Computed values

| compound | system | functional | remark | core-level C 1s binding-energy shift (relative to C bonded to H and 2 C in gaseous pyrrole) [eV] |
|---|---|---|---|---|
| dried amorphous SiO2, with strained, exposed Si and 1.4 free OH per nm² | C atom (bonded to H and 2 C; C-C 1.37 to 1.44 Å) of intact adsorbed pyrrole, coverage 0.69 per nm² | HSE06 ΔSCF on r2SCAN+rVV10 geometries | not checked against measurements; one small patch, and a learned potential made the glass; the surface is metastable, as it has a lower form; less sure, as electrons probably drifted into a level that the hole pulls down | 1.79 |